We ran r2SCAN-D4//ωB97X-D3(BJ) on the gas-phase dissociative electron attachment e⁻ + RhClBr → RhBr + Cl⁻ (remark: not checked against measurements) and found that its thermochemical onset at 0 K is -0.16 eV.
When one Ag atom on substrate-free graphene with a hexagonal six-atom vacancy whose 6 undercoordinated edge atoms are exchanged for O is calculated with HSE06+rVV10 on r2SCAN+rVV10 geometries (remark: not checked against measurements), the through-sheet diffusion barrier from where the atom lands is 0.21 eV.
We ran scalar-relativistic ωB97M-V on an isolated pair of neutral Ag and Tl atoms (lowest electronic state found, relative to the separate atoms) (remark: not checked against measurements) and found that its E_int at R = 0.9 Å is 502.0 eV, its E_int at R = 1 Å is 321.5 eV and its E_int at R = 1.1 Å is 208.7 eV.
When a Sb atom occupying a N lattice site in wurtzite GaN in P6_3mc, No. 186 (total spin moment of 2 μB in the +2 charge state and 1 μB in the +1 charge state) is calculated with DD-r2SCAN (remark: the spin is unsure; such values missed their lab check), the vertical luminescence energy for conduction-band electron capture, initial defect charge +2 is 2.41 eV, the vertical photoionization energy for electron emission from charge state +1 is 3.41 eV, the Eem for hole capture at q = +1 (vertical, if radiative) is 0.28 eV and the vertical optical ionization energy, hole to the valence band, initial charge state +2 is 1.28 eV.
We ran binary-encounter-Bethe (BEB) theory on Hartree-Fock orbitals with an ωB97M-V threshold on gaseous TaCl4(acac) (name: (acetylacetonato)tetrachlorotantalum) (remark: not checked against measurements; Hartree-Fock's electronic state may differ from DFT's) and found that its peak electron-impact total ionization cross section (TICS) is 28.4 Å² and its peak position of the electron-impact ionization cross section is 78 eV.
When W(CH3)5 on W(110) is calculated with r2SCAN+rVV10//rev-vdW-DF2 (remark: the same calculation in rev-vdW-DF2 missed its lab check; some starts fell apart, so it may be short-lived), the formation energy w.r.t. W(s) + CH4(g) + H2(g) is 2.15 eV.
When C in place of one Si atom 4.4 Å below the Si-terminated tetragonal WSi2(112) surface is calculated with rev-vdW-DF2, the z(C) − z(top atoms of clean surface) is -4.82 Å, the displacement Δr of C from its nominal lattice site is 0.71 Å, the minimum C–Si interatomic distance is 2.04 Å, the minimum C–W interatomic distance is 2.22 Å, the Bader charge of the carbon atom is -1.29 e and the maximum displacement of the host atoms is 0.27 Å.
When SiGe etching by aqueous OH⁻ plus N(CH3)4⁺ (cluster Si(GeH3)(OH)2-GeH3, Si-Ge bond broken) (associative mechanism, 3 additional explicit waters, preformed etchant complex at 1 mol/L) is calculated with LC-ωPBE-D3(BJ)/SMD//B3LYP-D4 (remark: this method missed its lab check; the change with temperature is unreliable; ωB97M-V's barriers for Ge and SiGe are far above those from measured etch rates), the log10 of the reaction rate per bond in 1/s from the Eyring equation at 80 °C with the preassociated etchant complex at 1 M is 4.5.
We ran r2SCAN on r2SCAN+rVV10 geometries on Li-site K at the (11-20) 180° domain boundary in R3c LiNbO3 (on the Y wall with the defect in charge state 0 at (0.25, 0.25, 0.25) of the paraelectric parent's rhombohedral cell, one defect every 82 Å² of wall) (remark: not checked against measurements) and found that its activation energy for the domain wall to step through the defect (easier direction) is 0.075 eV, its harder-direction activation barrier for a domain-wall step across the defect is 0.157 eV, its overall energy barrier for the domain wall to pass the defect, easier direction is 0.324 eV, its Ea for domain-wall motion past the defect (overall, hard direction) is 0.325 eV and its energy barrier for moving the defect-free domain wall over the same wall area is 0.214 eV.
When a defect pair of a W atom occupying a Mo lattice site and an O atom occupying a S lattice site in molybdenite (MoS2) in P6_3/mmc, No. 194 (2H polytype, at the measured lattice, charge 0, Cs symmetry, local vibrational mode: the 3rd highest of 3) is calculated with HSE06 (remark: may lie within the host's longitudinal optical band), the harmonic frequency is 491 cm-1.
When wurtzite AlN alloyed with Sc at 50% of the cation sites ((0001) film, εxx = εyy = 0%, single SQS cell (Al24Sc24N48), single ferroelectric domain) is calculated with r2SCAN (remark: not checked against measurements), the elastic tensor component C11 is 285 GPa, the elastic tensor component C12 is 159 GPa, the elastic tensor component C13 is 138 GPa, the elastic tensor component C33 is 130 GPa and the elastic tensor component C44 is 113 GPa.
When the decomposition of adsorbed MoCl5 to adsorbed MoCl4 and adsorbed Cl on the silicon-terminated (10-11) face of hexagonal MoSi2 is calculated with optB88-vdW//rev-vdW-DF2 (remark: this method puts whole depositions too far uphill; the surface itself rearranges), the ΔE_rxn (species adsorbed separately) is -0.59 eV.
We ran HSE06//r2SCAN+rVV10 on a rearranged form of bare β-Ga2O3(010), after replacing 0.7 O per nm² by S (1.37 nm² cell) and found that its vacuum-referenced VBM of the slab's upper half is -7.39 eV and its E_CBM − E_vac for the slab's top half is -4.35 eV.
When Zn migration by the interstitial mechanism in wurtzite AlN in P63mc (path: the lowest for long-range travel within one plane, charge 0) is calculated with PBEsol (remark: a rival form or path lies close; not checked against measurements), the lowest principal component of the activation elastic dipole tensor, transition state minus the orientation average of the ground state (positive if the crystal expands) is -0.8 eV, the intermediate principal value of the saddle-point elastic dipole tensor relative to the orientation-averaged ground state (positive = expansive) is 1.7 eV and the largest principal value of the saddle-point elastic dipole tensor relative to the orientationally averaged ground-state dipole tensor (positive for lattice expansion) is 4.7 eV.
We ran PBE0-D3(BJ)//ωB97X-D3(BJ) on the gas-phase ion-pair formation e⁻ + RuMeCl2 → RuCl2⁻ + CH3⁺ + e⁻ (remark: not checked against measurements) and found that its thermochemical onset at 0 K is 9.42 eV.
We ran transition-state theory on optB88-vdW//r2SCAN+rVV10 on the reaction HfCl4 → HfCl3* + Cl* at a full inhibitor layer of butylphosphonic acid (bound by BuPO3H2 → PC4H10O3* + ½ H2; 5.9 per nm²), less one molecule per cell, on bare (110) face of molybdenum (10 Pa gas pressure, 1.54 nm² cell) (remark: not checked against measurements; a lower path may exist; an unconfirmed saddle; the product can fall back, so it assumes a further step that takes 1 s; the reference layer relaxed to a lower form; the top may be a constrained point on the way into the layer; with estimated vibrations) and found that its log10 of the site-normalised net rate (s⁻¹) at 150 °C, parallel reactions not considered is -28.6, its log10 of the site-normalised net rate (s⁻¹) at 250 °C, parallel reactions not considered is -25.7 and its log10 of the site-normalised net rate (s⁻¹) at 350 °C, parallel reactions not considered is -23.7.
We ran LDA on r2SCAN+rVV10 geometries on a shorted capacitor of wurtzite Al0.75Y0.25N (0001) between Ta-ended TaN(111) electrodes (8 cation planes thick, ordered alloy with zigzag chains of the rarer cation, rock-salt TaN strained to fit the film, abrupt single-domain model) (remark: the same calculation in HSE06 missed its lab check; the electrode is strained by up to 7.8%; an electrode reconstructed) and found that its electron Schottky barrier height with polarization pointing away from the interface is 0.80 eV, its φBn at the interface where P points from the film into the electrode is 1.18 eV, its hole Schottky barrier height with polarization pointing away from the interface is 1.99 eV and its Φp (P pointing toward the interface) is 1.61 eV.
We ran harmonic transition-state theory on r2SCAN+rVV10//rev-vdW-DF2 on the surface reaction H2(ad) → 2 H(ad) on Ru(0001) with coadsorbed C2H5 (3.9 nm⁻²) (supercell area of 1.02 nm²) (remark: the same calculation in rev-vdW-DF2 missed its lab check on clean surfaces' barriers) and found that its log10(k_rev/s⁻¹) at 300 °C, per site at unit coverages is 7.3 and its decadic logarithm of the reactive sticking coefficient at 300 °C in the absence of blocking by the layer is 0.0.
We ran optB88-vdW//rev-vdW-DF2 on the Al–CH3 scission step Al[MeC(NMe)2](CH3)* → Al[MeC(NMe)2]* + CH3* on IrAl(110) (Al/Ir-terminated) (Me-amd: N,N'-dimethylacetamidinate) (remark: the same calculation in rev-vdW-DF2 missed its lab check) and found that its ETS − EIS, with the adsorbed reactant as initial state is 0.57 eV.
We ran HSE06 on the tungsten vacancy in an isolated 2H-phase WS2 monolayer stretched biaxially by 4% (remark: such sites, shapes and spins missed their lab check) and found that its net spin magnetic moment (q = 0) is 0.0 Bohr magnetons, its net spin magnetic moment (q = -1) is 1 Bohr magnetons and its net spin magnetic moment (q = -2) is 2 Bohr magnetons.
We ran r2SCAN with HSE06 band edges on a Ca atom occupying a Ga lattice site in zincblende GaAs in F-43m, No. 216 (at the chemical-potential limit giving the lowest formation energy, Δμ(Ca) = -2.51 eV, Δμ(Ga) = -0.85 eV (elemental references)) (remark: a lower state may be missing; not checked against measurements) and found that its formation energy (charge 0, Fermi level at VBM) is 2.58 eV, its formation energy (charge -1, Fermi level at VBM) is 2.72 eV and its ΔHf (EF = E_VBM + Eg/2) is 2.04 eV.
We ran RPBE ΔSCF on r2SCAN+rVV10 geometries on a C atom (in C4CrO4; bonded to O and Cr, and to Ir of the surface) of reacted Cr(CO)6 (split into C4CrO4 (on Ir) and 2 × CO (on Ir)) on adsorbate-free Ir (111) facet (surface coverage 0.98 nm⁻²) (remark: not checked against measurements; other products may be lower) and found that its carbon 1s binding energy plus the work function of the adsorbate-free surface, relative to the 1s binding energy of carbon bonded to oxygen and chromium in Cr(CO)6 vapor is -2.64 eV.
We ran LAK on r2SCAN geometries on a Zn atom (neighbours O at 1.94, 2.00, 2.04 and 2.44 Å; nearest metal Ga at 2.65 Å; 2.19 Å from the defect) at an O vacancy (charge +1; the missing O was bonded to 1 Ga and 2 Zn; nearest metals Ga at 1.5 Å, Zn at 2.1 Å, Zn at 2.2 Å, Ga at 2.9 Å and Ga at 3.2 Å) in amorphous Ga-Zn oxide (Ga:Zn = 1:1) (remark: not checked against measurements; a learned potential made the glass; the isotropic part lacks core polarization; this form is never the stable one in HSE06) and found that its isotropic HFCC of ⁶⁷Zn is 220 MHz, its smallest-magnitude principal value of the ⁶⁷Zn hyperfine tensor is 209 MHz, its ⁶⁷Zn hyperfine principal value (intermediate in magnitude) is 213 MHz and its ⁶⁷Zn HFC tensor principal value of greatest magnitude is 237 MHz.
We ran ωB97M-V//r2SCAN+rVV10 on Zr(NMe2)4 adsorbed on β-Si3N4(0001) with 6.0 F and 6.0 NH per nm² (coverage 0.67 per nm², reacted: split into ZrC6H18N3F (with F from the surface, unbound) and C2H6N (on Si), 1 Zr-N bond opened) (remark: not checked against measurements; other products may be lower) and found that its energy of reactive adsorption from the gas phase, negative for exothermic adsorption is -1.56 eV.